{"compound": "BaVF6", "space_group": "R-3m", "method": "r²SCAN-L", "remark": "doubtful", "harmonic mean of the directional hole effective masses [m0]": 8.960}
{"compound": "LuH2S2Cl", "space_group": "P21/m", "method": "DFT (r2SCAN)", "remark": "doubtful", "harmonic mean of the directional hole effective masses [m0]": 0.853}
{"compound": "LiYSeTe", "space_group": "P3m1", "method": "MVS", "harmonic mean of the directional hole effective masses [m0]": 0.426}
{"compound": "SnSi5P6", "space_group": "Cm", "method": "r²SCAN+rVV10", "harmonic mean of the directional hole effective masses [m0]": 0.394, "maximum zone-centre vibrational frequency of the computational cell [cm^-1]": 533.9, "SnP–SiP mixing energy (R3m endmembers as reference) [meV atom⁻¹]": 22.81}